Computed values

hybrid DFT (HSE06) predicts that a Gd atom occupying a Ga lattice site in indium gallium zinc oxide (ZnInGaO4) [R3m] (ordered approximant, zero net defect charge) has an on-site force constant of Gd along the softest direction of 18.9 eV/Å², an intermediate principal on-site spring constant k_mid of gadolinium of 22.9 eV/Å² and an on-site force constant of Gd along the stiffest direction of 22.9 eV/Å².